NbFeCoAl (F-43m) was studied in r²SCAN, where its free-carrier plasma energy without interband screening equals 3.63 eV, its energy of the lowest plasmon mode equals 20.22 eV, its solar absorptance αs (opaque) equals 47 %, its T_lum (film thickness 10 nm) equals 17 % and its average interband dielectric loss factor ε″ over the 800–2500 nm band equals 20.

Within r2SCAN+rVV10, C₁₂H₁₈Cl₂N₂O₂ (P1̄) is found to have a number of electrons in occupied 2p states per C atom of 2.8, an occupied C 2p band center relative to the valence band maximum of -5.13 eV, a number of electrons in occupied 1s states per H atom of 0.6, an occupied H 1s band center relative to the valence band maximum of -5.73 eV, a number of electrons in occupied 2p states per O atom of 5.0 and an occupied O 2p band center relative to the valence band maximum of -3.23 eV.

Within r²SCAN, Au₄Cu₃ (I4/mmm) is found to have a volume of 15.0 Å³/atom.

Within r2SCAN+rVV10, RbMg(NH)(NH2) (Pnma) is found to have a volume of 12.3 Å³/atom.

InBiK₂O₄ (P2/m) was studied in r²SCAN, where its volume equals 16.0 Å³/atom.

Cu₄PdMg₅ (P4/mmm) was studied in r²SCAN, where its volume equals 15.3 Å³/atom.

La2Ga (Pnma) was studied in r²SCAN, where its mean net atomic charge of La from Bader analysis equals 0.87 e and its mean net atomic charge of Ga from Bader analysis equals -1.74 e.

Within r²SCAN, CdAg₄Si₂S₇ (Cc) is found to have a C44 of 14.2 GPa, a C55 of 19.0 GPa, a C66 of 13.6 GPa, a C15 of 5.3 GPa, a C25 of -2.5 GPa and a C35 of 6.9 GPa.

Co2ZrAl (Fm-3m) was studied in r²SCAN, where its interband contribution to ε2 at 0.5 eV equals 12, its interband contribution to ε2 at 0.75 eV equals 11, its interband contribution to ε2 at 1 eV equals 9.2, its interband contribution to ε2 at 1.25 eV equals 13, its interband contribution to ε2 at 1.5 eV equals 16 and its interband contribution to ε2 at 2 eV equals 17.

BiSbO₃ (C2/c) was studied in r²SCAN, where its number of electrons in occupied 5p states per Sb atom equals 1.6, its occupied Sb 5p band center relative to the valence band maximum equals -3.36 eV, its number of electrons in occupied 2p states per O atom equals 5.0 and its occupied O 2p band center relative to the valence band maximum equals -2.88 eV.

Within r²SCAN, GaAg₂LaGe (P4/nmm) is found to have a zz component of the La electric-field-gradient tensor in its principal axis system of 6.37 ×10²¹ V/m², a lanthanum electric field gradient (EFG) asymmetry parameter of 0.00, a La quadrupolar coupling magnitude of 31.7 MHz, a highest La NQR frequency of 6.80 MHz, a zz component of the Ga electric-field-gradient tensor in its principal axis system of -5.42 ×10²¹ V/m² and a gallium electric field gradient (EFG) asymmetry parameter of 0.00.

Within r²SCAN, Sc2VGaC (P4/mmm) is found to have an interband contribution to ε2 at 0.5 eV of 12, an interband contribution to ε2 at 0.75 eV of 14, an interband contribution to ε2 at 1 eV of 17, an interband contribution to ε2 at 1.25 eV of 23, an interband contribution to ε2 at 1.5 eV of 23 and an interband contribution to ε2 at 2 eV of 19.

Zr₃AlN₂ (P6₃/mmc) was studied in r²SCAN, where its interband contribution to ε2 at 3 eV equals 12 and its interband contribution to ε2 at 5 eV equals 5.6.

Within r2SCAN+rVV10, In7GaBi2 (C2/c) is found to have a volume of 27.2 Å³/atom.

Within r2SCAN+U, h-yttrium orthoferrite (P6₃/mmc) is found to have a net spin moment of 0.00 μB/atom.

AuNi₃La₂Ge₄ (P4̄m2) was studied in r²SCAN, where its CIE L* equals 74, its CIE a* equals -2, its b* value equals 6 and its C* (CIELAB color) equals 6.

SnIn₃Pd₄ (Im3̄m) was studied in r²SCAN, where its average Bader volume per Pd atom equals 18.4 Å^3, its average Bader volume per In atom equals 16.5 Å^3 and its average Bader volume per Sn atom equals 18.1 Å^3.

Within HSE06, Na2CaHfS4 (P2/m) is found to have a computed E_gap of 2.19 eV.

Within r²SCAN, RhAuF₆ (R3̄) is found to have a zz component of the Rh electric-field-gradient tensor in its principal axis system of -4.28 ×10²¹ V/m², a rhodium electric field gradient (EFG) asymmetry parameter of 0.00, a zz component of the F electric-field-gradient tensor in its principal axis system of 17.8 ×10²¹ V/m² and a fluorine electric field gradient (EFG) asymmetry parameter of 0.62.

neodymium metaphosphate (C222₁) was studied in r²SCAN, where its effective mass of electrons along the crystallographic c axis equals 0.54 m_e, its electron effective mass along [100] equals 0.61 m_e and its electron effective mass along b equals 0.66 m_e.

Within r2SCAN shifted to the HSE06 gap, B₂TeO₆ (P2₁/c) is found to have a refractive index n (λ → ∞) of 1.62, an ε∞ of 2.63, an index of refraction at 589 nm of 1.64, a birefringence in the long-wavelength limit of 0.076, an optical anisotropy Δn (589 nm) of 0.079 and a constringence of 50.

Y8Al3Ge9 (C2/m) was studied in r²SCAN, where its N(EF) equals 0.43 per eV per atom.

Chevrel-phase Mo₆NaSe₈ was studied in r²SCAN, where its C15 equals -3.6 GPa.

CuLa₃SiSe₇ (P6₃) was studied in r2SCAN+rVV10, where its Cu quadrupolar coupling magnitude equals 37.1 MHz, its highest Cu NQR frequency equals 18.6 MHz, its zz component of the Si electric-field-gradient tensor in its principal axis system equals -0.67 ×10²¹ V/m² and its silicon electric field gradient (EFG) asymmetry parameter equals 0.00.

Within r²SCAN, Zn₂PtLa (Cmcm) (remark: metallic, and in good metals electrons carry most of the heat) is found to have a Pugh's ratio B/G of 3.23, a vl of 3.34 km s⁻¹, a S-wave velocity VS of 1.56 km s⁻¹, a vm of 1.76 km s⁻¹, a Debye temperature θD of 193 K and a glass limit of κ_lat of 0.49 W/mK.

Hf₃Ba₂S₈ (C2/m) was studied in r2SCAN+rVV10, where its E_f equals -2.03 eV/atom.

Within r2SCAN+rVV10 shifted to the HSE06 gap, KFrH₂ (R3̄m) is found to have a n(E ⊥ c) at 589 nm of 1.80 and a refractive index nc at 589 nm of 1.81.

ZrSc₂N₂ (R3̄m) was studied in r²SCAN, where its zz component of the Sc electric-field-gradient tensor in its principal axis system equals -0.13 ×10²¹ V/m², its scandium electric field gradient (EFG) asymmetry parameter equals 0.00, its Sc quadrupolar coupling magnitude equals 0.682 MHz, its highest Sc NQR frequency equals 0.146 MHz, its zz component of the Zr electric-field-gradient tensor in its principal axis system equals 0.00 ×10²¹ V/m² and its zz component of the N electric-field-gradient tensor in its principal axis system equals 0.23 ×10²¹ V/m².

Ba₂BiV₂O₁₁P (P2₁/c) was studied in r2SCAN + spin-orbit coupling, where its valence-band spin-splitting energy equals 0.00 meV, its coefficient α of the SOC-induced valence-band spin splitting equals 0.00 eV Å, its conduction band spin-splitting energy equals 0.00 meV and its conduction band spin splitting parameter αc equals 0.00 eV Å.

Sn₄RhS₈ (R3̄m) was studied in HSE06, where its computed E_gap equals 0.00 eV.

Within r²SCAN, La7Pt5In6Ge3 (P-6) is found to have a N(EF) with SOC of 0.47 per eV per atom.

SrFe(SeO4)2 (P-1) was studied in r2SCAN+U, where its number of electrons in occupied 3d states per Fe atom equals 6.1, its occupied Fe 3d band center relative to the valence band maximum equals -3.30 eV, its number of electrons in occupied 4p states per Se atom equals 1.4, its occupied Se 4p band center relative to the valence band maximum equals -7.36 eV, its number of electrons in occupied 2p states per O atom equals 4.9 and its occupied O 2p band center relative to the valence band maximum equals -4.27 eV.